formula & case & functional & remark & IAO partial charge on O in the ground state [e] \\
\hline
amorphous ZrO2 on amorphous Al2O3 & O atom (bonded to 4 Zr at 2.10 to 2.43 Å; 1.1 Å into the amorphous ZrO2 from the interface) in a stack & HSE & one small model of the interface & -0.79 \\
SiO2 on Si(001) & O atom (bonded to 2 Si at 1.62 to 1.65 Å with an angle of 137°; 2.2 Å from the defect's centre; 1.9 Å into the amorphous SiO2 from the interface) at a Si dangling bond (backed by three O) with added Cl (charge 0; 2.9 Å into the amorphous SiO2 from the interface) in a stack & HSE & one small model of the interface & -0.91 \\
GaN(1-100)–SiO2 interface structure & O atom (bonded to 2 Si at 1.61 Å with an angle of 119°; 1.6 Å into the amorphous SiO2 from the interface) in a stack & HSE & one small model of the interface & -0.91 \\
amorphous HfO2 film on amorphous InGaZnO4 & O atom (bonded to 3 Ga at 1.87 to 1.92 Å; 3.0 Å from the defect's centre; 4.6 Å into the amorphous InGaZnO4 from the interface) at an O vacancy (charge +2; 6.5 Å into the amorphous InGaZnO4 from the interface) in a stack & HSE & one small model of the interface & -0.78 \\
SiO2/4H-SiC structure (polar faces) after nitridation & O atom (bonded to 2 Si at 1.63 to 1.64 Å with an angle of 115°; 5.7 Å into the amorphous SiO2 from the interface at the C face (000-1) of 4H-SiC) in a stack & HSE & one small model of the interface & -0.93 \\
La-doped HfO2/SiO2 on Si(001) & O atom (bonded to 2 Si at 1.65 to 1.68 Å with an angle of 131°; 3.2 Å from the defect's centre; 1.4 Å into the amorphous SiO2 from the Si/SiO2 interface at the channel's upper face) at a Si dangling bond (backed by three Si) (charge 0; spin moment 1 μB; 0.7 Å into the Si from the Si/SiO2 interface at the channel's upper face) in a stack & HSE & one small model of the interface & -0.89 \\
amorphous Al2O3 film on amorphous InGaZn4O7 & O atom (bonded to 2 Zn at 1.94 to 2.00 Å and 2 In at 2.21 to 2.25 Å; 1.4 Å into the amorphous InGaZn4O7 from the interface) in a stack & HSE & one small model of the interface & -1.11 \\
Al2O3 on In0.5Ga0.5As(001) (cation-term.) & O atom (bonded to 3 Al at 1.75 to 1.87 Å; 1.4 Å into the amorphous Al2O3 from the interface) in a stack & HSE & one small model of the interface; the alloy is an ordered stand-in & -0.91 \\
amorphous Al2O3 film on amorphous SiO2 & O atom (bonded to 3 Al at 1.75 to 2.14 Å; 3.6 Å from the defect's centre; 1.2 Å into the amorphous Al2O3 from the interface) at interstitial H (charge -1; 0.5 Å into the amorphous Al2O3 from the interface) in a stack & HSE & one small model of the interface; includes a wider rearrangement of the stack & -0.91 \\
amorphous HfO2 film on amorphous InGa3Zn2O8 & O atom (bonded to 3 Hf at 2.01 to 2.16 Å; 5.9 Å into the amorphous HfO2 from the interface) in a stack & HSE & one small model of the interface & -0.76 \\
SiO2 on Si0.75Ge0.25(001) strained to Si & O atom (bonded to 1 Si at 1.53 Å; 0.0 Å from the defect's centre; 5.4 Å into the amorphous SiO2 from the interface) at an O dangling bond (backed by one Si) (charge -1; 5.5 Å into the amorphous SiO2 from the interface) in a stack & HSE & one small model of the interface; the alloy is an ordered stand-in & -1.06 \\
SiO2 on InGaZnO4 (both amorphous, model 2) & O atom (bonded to 1 H at 0.98 Å and 1 Si at 1.66 Å with an angle of 114°; bonded to the added H; 0.5 Å into the amorphous InGaZnO4 from the interface) at an O vacancy with added H (charge +3; 0.4 Å into the amorphous InGaZnO4 from the interface) in a stack & HSE & one small model of the interface; includes a wider rearrangement of the stack; atoms move off their sites; the passivant doesn't stay bonded at the defect & -0.80 \\
amorphous Y2O3 film on amorphous SiO2 & O atom (bonded to 4 Y at 2.26 to 2.38 Å; 5.4 Å into the amorphous Y2O3 from the interface) in a stack & HSE & one small model of the interface & -0.84 \\
GaN(0001)–Al2O3 interface structure & O atom (bonded to 3 Al at 1.77 to 1.84 Å; 3.3 Å into the amorphous Al2O3 from the interface at the N face (000-1) of GaN) in a stack & HSE & one small model of the interface; the glass has partly ordered & -0.91 \\
amorphous HfO2 film on amorphous Al2O3 & O atom (bonded to 3 Al at 1.79 to 1.96 Å and 1 Hf at 2.39 Å; 1.9 Å into the amorphous Al2O3 from the interface) in a stack & HSE & one small model of the interface & -0.87 \\
Al2O3/As-terminated GaAs(001) & O atom (bonded to 3 Al at 1.72 to 1.86 Å; 5.9 Å into the amorphous Al2O3 from the interface) in a stack & HSE & one small model of the interface & -0.90 \\